We ran DFT (PBEsol) on the band of the antisymmetric N-C stretch of CH3 bonded to N (mixed with the rock of CH3 bonded to N; bend of OH bonded to Si; the lower in wavenumber of 2 such; one mode per cell) at the reacting site after the step O-H* + HfCp(NMe2)3 → O-Hf(C5H5)(NMe2)2* + HNMe2 on α-cristobalite SiO2(101) with 4.9 single silanols per nm² (1.6 nm² cell) (remark: the product may have lower forms) and found that its mean length of the stretching bonds is 1.463 Å.